{"formula": "F at a regular Si–Si bond near the interface of SiO2 on relaxed (unstrained) Si0.5Ge0.5(001)", "case": "0.7 angstroms inside the Si0.5Ge0.5 from interface 2", "xc": "hybrid DFT (HSE06)", "remark": "one site in one model; a metastable level; this method missed its lab check", "ε(+1/0) − E_VBM, Si0.5Ge0.5 [eV]": 0.50}